Simulation summary

Within DFT (r2SCAN), GaPtMn [F-43m, #216] is found to have a chroma C* of 5, a L* value of 75, a red–green coordinate a* of 4, a CIE b* of -3, a minimum plasma energy over polarizations of 2.15 eV and a second-highest principal plasma energy divided by the highest of 1.